Calculated properties

Within Boltzmann equation in r²SCAN+rVV10, tetragonal CuAuGaAlTe₄ [I4̄, No. 82] (temperature: 300) is found to have a mean lattice thermal conductivity at 300 K by the Boltzmann equation in r2SCAN of 1.64 W/(m K), a lattice thermal conductivity in its worst direction at 300 K by the Boltzmann equation in r2SCAN of 1.26 W/(m K), a ratio of the best direction's lattice thermal conductivity to the worst's at 300 K by the Boltzmann equation in r2SCAN of 1.44, a mean width of the phonons, as a share of their frequency, at 300 K by the Boltzmann equation in r2SCAN of 3.46 % and a share of the lattice thermal conductivity that is tunnelling between modes at 300 K by the Boltzmann equation in r2SCAN of 5.73 %.

Within r²SCAN+rVV10, monoclinic SnNbO₄ [Cm, No. 8] is found to have an energy of formation of -2.4 eV per atom.

Within r²SCANh, tetragonal Ga₄GeSe₄ [I4̄, No. 82] is found to have a calculated band gap of 2.2 eV.

LaAsS [Pnma] (temperature: 300) was studied in Boltzmann equation in PET-MAD, on a structure that the potential relaxed and DFT didn't, where its mean lattice thermal conductivity at 300 K by the Boltzmann equation in a learned potential equals 3.66 W/(m K), its lattice thermal conductivity in its best direction at 300 K by the Boltzmann equation in a learned potential equals 4.58 W/(m K), its lattice thermal conductivity in its worst direction at 300 K by the Boltzmann equation in a learned potential equals 2.35 W/(m K), its ratio of the best direction's lattice thermal conductivity to the worst's at 300 K by the Boltzmann equation in a learned potential equals 1.95, its mean lattice thermal conductivity with one isotope of each element at 300 K by the Boltzmann equation in a learned potential equals 3.69 W/(m K) and its mean width of the phonons, as a share of their frequency, at 300 K by the Boltzmann equation in a learned potential equals 1.01 %.

The (-111) surface of TeSe5 [P1] was studied in r²SCAN+rVV10, where its surface energy equals 0.2 J/m².

Within r²SCAN, monoclinic FeRuP₈ [C2, No. 5] (temperature: 300) is found to have a lattice thermal conductivity along c at 300 K by the Boltzmann equation in r2SCAN of 37.78 W/(m K) and a rise in the lattice thermal conductivity in r2SCAN at 300 K with one isotope of each element of 4.0 %.

tetragonal TaOBr₃ (tantalum oxide tribromide) [P4₂/mnm, No. 136] was studied in r²SCAN, of the electrons alone, at long wavelengths, where its birefringence equals 0.142 and its refractive index equals 2.027.

ilmenite-type NiMnO₃(0001) surface [R3̄, No. 148] was studied in r²SCAN+U, where its surface energy equals 1.1 J/m².

Within r²SCAN+rVV10, monoclinic Na₃TaO₄ (sodium orthotantalate) [P2/c, No. 13] is found to have a net moment of 0.0 μB per atom.

tetragonal PbHfV₂O₈ [I4̄, No. 82] was studied in r²SCAN+U, where its shear modulus equals 49 GPa and its Young's modulus equals 132 GPa.

monoclinic Sc₃Hf₄N₈ [C2/m, No. 12] was studied in r²SCAN, where its calculated band gap equals 0.0 eV.

K4CaI6 [R-3c] was studied in r²SCAN+rVV10, where its energy of formation equals -1.7 eV per atom.

Within phonons alone in r²SCAN, at 300 K, hexagonal Zr₃O [P6₃22, No. 182] is found to have a mean free path of electrons at 300 K in r2SCAN, with any correction for spin-orbit coupling of 2.3 nm and a phonon-limited resistivity at 300 K in r2SCAN, with any correction for spin-orbit coupling of 111.77 μΩ cm.

Within r²SCAN+rVV10, cubic Ba₂ZnTaO₆ [Fm3̄m, No. 225] is found to have a net moment of 0.1 μB per atom.

Mg4Ga2SiB2 [P-6m2] was studied in r²SCAN, where its shear modulus equals 38 GPa and its Young's modulus equals 98 GPa.

Within r²SCAN+rVV10, trigonal Ba₆HfTe₄S₆ [P3̄, No. 147] is found to have a net moment of 0.0 μB per atom.